Crystal & Space group & Method & Volume [Å³/atom] \\
\hline
Mg2Co3Ge & P63/mmc, hexagonal & r2SCAN meta-GGA & 13.8 \\
C30H34Co2N4O8 & P-1, triclinic & r2SCAN+rVV10 & 8.8 \\
Pb2PdBr6 & P21/c, monoclinic & r2SCAN+rVV10 & 29.1 \\
HfZrNb2Ge2 & I4mm, tetragonal & r2SCAN meta-GGA & 18.4 \\